DFT results

| Crystal | Symmetry | Case | Functional | Electron affinity [eV] |
|---|---|---|---|---|
| S4 Se2 Zr3 | C2/m, monoclinic | 2D slab, 2 layers thick | PBE0@PBE | 4.58 |